First-principles data

crystal & space group & theory & calculated E_g [eV] & experiment \\
\hline
S18Se8Ti13 & P-3 & r2SCAN+rVV10 & 0.0 & - \\
Zn15Ti16RuO48 & R3 & r2SCANh & 2.2 & - \\
Nb4GeB4 & Immm & r2SCAN & 0.0 & - \\
ZnZrSn5O13 & C2/m & HSE06 & 3.2 & - \\
BaCuFTe & P4/nmm & QSGW & 2.6 & band gap 2.3 eV (298 K, bulk sample) \\
PtRb2S & Cmcm & HSE06 & 1.8 & - \\
Ba2CaSnTe4 & P2/m & HSE06 & 2.1 & - \\
O4PbRa2 & I4/mmm & HSE06 & 2.3 & - \\
O8SnSr6 & Fm-3m & HSE06 & 4.0 & - \\
TiSiTe4 & Cmc21 & HSE06 & 0.9 & - \\
SnWO4 & Pnna & HSE06 & 2.1 & band gap 1.7 eV (α, approximate) \\
CaI4LiNa & P4122 & HSE06 & 5.0 & - \\
IInTe & P21/c & HSE06 & 2.4 & - \\
Y4O3I4 & Pmm2 & HSE06 & 1.5 & - \\
Ag6F36Ta5Te & Pm & HSE06 & 2.8 & - \\
RbAgIn2O4 & P-3m1 & r2SCAN & 1.1 & - \\